Formula & Space group & Case & Functional & Formation energy [eV] \\
\hline
SrRh2P2 & I4/mmm & neutral P interstitial, 25-atom cell, from the pure elements & r2SCAN meta-GGA & 1.13 \\